RbSSnTe₂ (P1̄, No. 2) was studied in PET-MAD-S 1.6 (machine-learned potential), where its wavenumber of the lowest-lying optical phonon at the Brillouin zone centre (negative if imaginary) equals 33.92 cm⁻¹.
Within PET-OMat-S (machine-learned potential), NbMo4 (I4/m) is found to have a wavenumber of the lowest-lying optical phonon at the Brillouin zone centre (negative if imaginary) of 158.6 cm⁻¹.
CdCoOS (P4/nmm, No. 129) was studied in r²SCAN (remark: doubtful), where its wavenumber of the lowest-lying optical phonon at the Brillouin zone centre (negative if imaginary) equals -751.3 cm⁻¹.
FeGeTa (P6̄2m, No. 189) was studied in GGA-PBEsol, where its wavenumber of the lowest-lying optical phonon at the Brillouin zone centre (negative if imaginary) equals -71.04 cm⁻¹.